Computed values

| crystal | space group | case | theory | remark | result |
|---|---|---|---|---|---|
| F-doped amorphous Ga-Zn-O (one F_O, Ga:Zn = 2:1) | - | site: O, original bonds: O–Ga 1.84 Å, O–Ga 1.88 Å, O–Zn 1.96 Å | HSE06 (relaxed in HSE06) | a learned potential made the glass; not checked against measurements; one site in one model; one of its charges may have a lower form; includes a lasting rearrangement of the glass | transition level below conduction band (+1/-1) -0.43 eV |
| amorphous InGaZnO<sub>4</sub> with one O atom replaced by F | - | O site with d(O–Ga) = 1.82 Å, d(O–Zn) = 2.01 Å, d(O–In) = 2.11 Å in the defect-free cell | HISS | a learned potential made the glass; not checked against measurements; one site in one model; one of its charges may have a lower form; the ion has left its site, so it's more like an interstitial near a neutral vacancy; includes a lasting rearrangement of the glass | transition level below conduction band (+1/-1) -0.18 eV |
| N-doped amorphous Ga-Zn-O (one N_O, Ga:Zn = 1:2) | - | mean of 3 replaced O sites, each bonded to 4 Zn | HSE06 hybrid DFT | a learned potential made the glass; not checked against measurements, and a related check on crystals missed; the RPA puts such levels lower in energy | transition level below conduction band (+1/-1) 1.29 eV |
| 3R-molybdenum disulfide | R3m | zinc interstitial (Zn<sub>i</sub>) | DD-RSH-CAM | a lower state may be missing; a less sure level; may be too deep; this method missed its lab check | transition level below conduction band (+1/0) 0.38 eV |
| Cl on O's site in amorphous Ga-Zn oxide (Ga:Zn = 1:1) | - | at an O site originally bonded to Ga at 1.86 Å, Ga at 1.87 Å, Zn at 1.93 Å | DD-PBE0 | a learned potential made the glass; not checked against measurements; one site in one model; the ion has left its site, so it's more like an interstitial near a neutral vacancy | transition level below conduction band (+1/-1) 0.20 eV |
| self-trapped holes (a peroxide at charge +2) in amorphous In-Ga-Zn oxide (In:Ga:Zn = 1:1:2) | - | on atoms within a few Å of an O site at the top of the valence band, originally bonded to Zn at 1.95 Å, Zn at 2.02 Å, In at 2.12 Å, In at 2.35 Å | DD-PBE0 | a learned potential made the glass; not checked against measurements, and a related check on crystals missed; one site in one model | transition level below conduction band (+2/0) 2.09 eV; transition level above valence band (+2/0) 1.50 eV |
| interstitial H in a non-crystalline In-Sn-Zn mixed oxide (In:Sn:Zn = 4:1:1 by moles of metal) | - | 150-atom model no. 4 | DD-PBE0 | a learned potential made the glass; not checked against measurements | transition level below conduction band (+1/-1, between each charge's most stable site, counting only the hydride at -1) -1.07 eV; transition level below conduction band (+1/-1, between each charge's most stable site) -0.69 eV |
| interstitial O in a non-crystalline In-Ga-Zn mixed oxide (In:Ga:Zn = 2:1:3 by moles of metal) | - | at a site where it rests at charge 0 as a peroxide ion, with O bonded to Zn at 2.01 Å, Ga at 2.13 Å, Zn at 2.39 Å, and O bonded to Zn at 1.98 Å, Zn at 2.09 Å, In at 2.50 Å | r2SCAN meta-GGA | a learned potential made the glass; not checked against measurements, and a related check on crystals missed; a single hole may be bound too weakly; one site in one model; includes a lasting rearrangement of the glass | transition level below conduction band (-1/-2) 0.42 eV; transition level above valence band (-1/-2) 0.58 eV |